Computed values

r2SCAN (on a learned potential's structures, which DFT didn't relax again where its forces were small, with any size correction from that potential's own relaxations) run on Sr2Ti3O8 [C2/m] finished: 3D percolation barrier for interstitial H migration = 0.782 eV
r2SCAN (on a learned potential's structures, which DFT didn't relax again where its forces were small, with any size correction from that potential's own relaxations) run on monoclinic La2Ti2O7 (remark: here with no correction for the supercell's size) finished: 3D percolation barrier for interstitial H migration = 1.109 eV
r2SCAN (on a learned potential's structures, which DFT didn't relax again where its forces were small, with any size correction from that potential's own relaxations) run on K2NiF4-type Sr2TiO4 finished: 3D percolation barrier for interstitial H migration = 1.015 eV
r2SCAN (on a learned potential's structures, which DFT didn't relax again where its forces were small, with any size correction from that potential's own relaxations) run on calcite-type InBO3 finished: 3D percolation barrier for interstitial H migration = 1.102 eV
r2SCAN+U (on a learned potential's structures, which DFT didn't relax again where its forces were small, with any size correction from that potential's own relaxations) run on Mn2Fe(PO4)3 [Pm] finished: 3D percolation barrier for interstitial H migration = 1.111 eV
r2SCAN (on a learned potential's structures, which DFT didn't relax again where its forces were small, with any size correction from that potential's own relaxations) run on Ga2Al2TiO8 [C2/m], ion: H, by: interstitial, directions: 3 finished: 3D percolation barrier for interstitial H migration = 1.916 eV
r2SCAN (on a learned potential's structures, which DFT didn't relax again where its forces were small, with any size correction from that potential's own relaxations) run on double perovskite La2ZnTiO6 finished: 3D percolation barrier for interstitial H migration = 0.439 eV
r2SCAN (on a learned potential's structures, which DFT didn't relax again where its forces were small, with any size correction from that potential's own relaxations) run on clinopyroxene ZnSiO3 (remark: here with no correction for the supercell's size) finished: 3D percolation barrier for interstitial H migration = 0.922 eV
r2SCAN (on a learned potential's structures, which DFT didn't relax again where its forces were small, with any size correction from that potential's own relaxations) run on PrTa3O9 [P21/m] finished: 3D percolation barrier for interstitial H migration = 1.986 eV
r2SCAN (on a learned potential's structures, which DFT didn't relax again where its forces were small, with any size correction from that potential's own relaxations) run on DyNbO4 [I4_1/a] finished: 3D percolation barrier for interstitial H migration = 0.397 eV
r2SCAN (on a learned potential's structures, which DFT didn't relax again where its forces were small, with any size correction from that potential's own relaxations) run on Sr2ZnWO6 [P21/c] finished: 3D percolation barrier for interstitial H migration = 0.58 eV
r2SCAN (on a learned potential's structures, which DFT didn't relax again where its forces were small, with any size correction from that potential's own relaxations) run on calcium ferrite-type CaAl2O4 [Pnma] finished: 3D percolation barrier for interstitial H migration = 1.254 eV
r2SCAN (on a learned potential's structures, which DFT didn't relax again where its forces were small, with any size correction from that potential's own relaxations) run on LiGdP4O12 [C2/c] finished: 3D percolation barrier for interstitial H migration = 0.588 eV
r2SCAN (on a learned potential's structures, which DFT didn't relax again where its forces were small, with any size correction from that potential's own relaxations) run on KAsO3 [P-1] (remark: here with no correction for the supercell's size) finished: 3D percolation barrier for interstitial H migration = 0.534 eV
r2SCAN+U (on a learned potential's structures, which DFT didn't relax again where its forces were small, with any size correction from that potential's own relaxations) run on In3VO6 [R-3] (remark: here with no correction for the supercell's size) finished: 3D percolation barrier for interstitial H migration = 1.008 eV
r2SCAN (on a learned potential's structures, which DFT didn't relax again where its forces were small, with any size correction from that potential's own relaxations) run on Sr2ZnUO6 [P21/c] (remark: here with no correction for the supercell's size) finished: 3D percolation barrier for interstitial H migration = 0.302 eV
r2SCAN+U (on a learned potential's structures, which DFT didn't relax again where its forces were small, with any size correction from that potential's own relaxations) run on olivine FePO4 [Pnma], ion: H, by: interstitial, directions: 3 finished: 3D percolation barrier for interstitial H migration = 1.006 eV
r2SCAN (on a learned potential's structures, which DFT didn't relax again where its forces were small, with any size correction from that potential's own relaxations) run on pyrochlore In2Ge2O7 finished: 3D percolation barrier for interstitial H migration = 0.518 eV
r2SCAN+U (on a learned potential's structures, which DFT didn't relax again where its forces were small, with any size correction from that potential's own relaxations) run on CaCrTi(PO4)3 [R3c] finished: 3D percolation barrier for interstitial H migration = 0.763 eV
r2SCAN (on a learned potential's structures, which DFT didn't relax again where its forces were small, with any size correction from that potential's own relaxations) run on NaInGe2O6 [C2/c] finished: 3D percolation barrier for interstitial H migration = 0.895 eV
r2SCAN (on a learned potential's structures, which DFT didn't relax again where its forces were small, with any size correction from that potential's own relaxations) run on Ba2Sc2O5 [Ima2], ion: H, by: interstitial, directions: 3 (remark: here with no correction for the supercell's size) finished: 3D percolation barrier for interstitial H migration = 1.178 eV
r2SCAN (on a learned potential's structures, which DFT didn't relax again where its forces were small, with any size correction from that potential's own relaxations) run on Na2Ti2Si2O9 [Pbcn] finished: 3D percolation barrier for interstitial H migration = 0.945 eV
r2SCAN (on a learned potential's structures, which DFT didn't relax again where its forces were small, with any size correction from that potential's own relaxations) run on pyrochlore Pr2Zr2O7 finished: 3D percolation barrier for interstitial H migration = 0.393 eV
r2SCAN (on a learned potential's structures, which DFT didn't relax again where its forces were small, with any size correction from that potential's own relaxations) run on La3Ga5ZrO14 [P321] finished: 3D percolation barrier for interstitial H migration = 0.602 eV
r2SCAN (on a learned potential's structures, which DFT didn't relax again where its forces were small, with any size correction from that potential's own relaxations) run on Ba4Hf3O10 [I4/mmm], ion: H, by: interstitial, directions: 3 (remark: here with no correction for the supercell's size) finished: 3D percolation barrier for interstitial H migration = 1.371 eV
r2SCAN+U (on a learned potential's structures, which DFT didn't relax again where its forces were small, with any size correction from that potential's own relaxations) run on AlVO4 [P-1] (remark: here with no correction for the supercell's size) finished: 3D percolation barrier for interstitial H migration = 0.714 eV